Calculated properties

Within r2SCAN with HSE06 band edges, a substitutional nitrogen impurity at the oxygen site (NO) in Rb2Na3ReO6 in C2/m, #12 (8j site at (0.22, 0.37, 0.7)) is found to have a zero-phonon energy for hole capture at a centre of charge -1 of 2.07 eV, a reorganisation energy λ for hole capture by a centre of charge -1 of 1.05 eV, an average vibrational quantum for hole capture by a center of charge -1 of 36 meV, a lower limit on the Huang–Rhys factor for hole capture by a center of charge -1 of 29.3, a classical activation energy for non-radiative capture of a hole by the defect with charge -1 of 0.25 eV and a luminescence peak if a centre of charge -1 captures a hole radiatively of 1.03 eV.
Within r2SCAN+rVV10, Cs2Au2SnS4(011) surface in Fddd, #70 (Cs-terminated, with S beneath, from the bulk band edges) is found to have an E_vac − E_VBM of 4.47 eV.
Within HSE06, antimony on the cobalt site (SbCo) in CoSbS3 in Pnma, #62 is found to have an E(2+/+) - E_VBM of 0.48 eV and an E_CBM - E(2+/+) of 0.57 eV.
Within r2SCAN+U, the (105) surface of Ba3Mo2O7 in I4/mmm (ending in O over half a plane of O, O and Ba) is found to have a surface energy of 1.12 J/m².
Within r²SCAN, DyNi2Ge2(001) surface in I4/mmm, #139 (Ge-terminated, with 2 Ni beneath) is found to have a WF of 4.57 eV.
A substitutional phosphorus impurity at the sulfur site (PS) in GeS2 in P42/nmc, #137 was studied in r2SCAN+rVV10 with HSE06 band edges, where its emission bandwidth at 300 K for hole capture by a center of charge -1 equals 0.36 eV.
A substitutional oxygen impurity at the arsenic site (OAs) in ordered BeSn0.5Si0.5As2 in I-4, #82 (growth conditions most conducive to defect formation) was studied in r2SCAN with HSE06 band edges, where its E_form (EF at midgap) equals 3.34 eV.
Within HSE06, Ge migration by the vacancy mechanism in TiO2 (rutile, on Ti's site, paired with a vacancy of Ti, charge -4) (remark: this method missed its lab check) is found to have a diffusion barrier along [0 0 1] of 1.56 eV.
Interstitial hydrogen (H(i)) in RbBS3 in P21/c, #14 was studied in r2SCAN with HSE06 band edges, where its full width at half maximum of the emission band at 300 K for electron capture at charge 0 equals 0.52 eV.
Within r2SCAN+rVV10 with HSE06 band edges, a substitutional sodium impurity at the barium site (NaBa) in BaPtCl6 in C2/c, #15 (chemical potential limit: equilibrium with host decomposition phases) (remark: further charges may be stable) is found to have a formation energy at the VBM for charge state 0 of 1.61 eV and a formation energy at the VBM for charge state -1 of 2.67 eV.
Within r²SCAN, the (110) surface of LiNbWO6 in P-421m (ending in O over 2 O) is found to have a directionally averaged tensile surface stress of 0.6 N/m.
A phosphorus-site vacancy (VP) in AlSiP3 in Pnma, #62 (on the 8d position, fractional coordinates 0.11, 0.06, 0.61) was studied in DD-RSH-CAM, where its E(+/0) - E_VBM equals 0.48 eV, its E_CBM - E(+/0) equals 0.31 eV, its E(0/−) - E_VBM equals 0.78 eV and its E_CBM - E(0/−) equals 0.01 eV.